Computed values

r2SCAN+rVV10 predicts that a (20-21) slab of trigonal Mg3As2 has a surface energy σ of 0.82 J/m2.
r2SCAN gives SnMgSr2O6 [Fm-3m, no. 225] a site magnetic moment (max.) of 0.33 μ_B, a spontaneous magnetization of 0.18 T, a magnitude of the spin polarization at the Fermi level of 100 % and a magnetic energy difference ΔE = E_other − E_FM (lowest-energy other order) of 10 meV per magnetic atom.
G0W0 with spin-orbit coupling gives LuB3O6 [Cc, no. 9] a calculated band-gap energy of 8.44 eV.
r2SCAN predicts that Ni7Pd [P4/mmm] has a calculated band-gap energy of 0.00 eV.